DFT results

monoclinic Mg<sub>4</sub>InAl<sub>3</sub>Cr<sub>4</sub>S<sub>16</sub> [P2/m], (111)-oriented surface; DFT-r2SCAN; surface energy 0.8 J/m^2
trigonal Tl<sub>2</sub>WO<sub>4</sub> [P-3m1], (11-22)-oriented surface; DFT-r2SCAN (remark: perhaps lowered by a distortion); surface energy 0.2 J/m^2
hexagonal Nb<sub>2</sub>Co<sub>3</sub>Ge [P6<sub>3</sub>/mmc], (10-10)-oriented surface, non-spin-polarized; DFT-PBEsol; surface energy 2.6 J/m^2
hexagonal RbMg(CO<sub>3</sub>)F [P-62m], (10-10)-oriented surface; DFT-r2SCAN; surface energy 0.7 J/m^2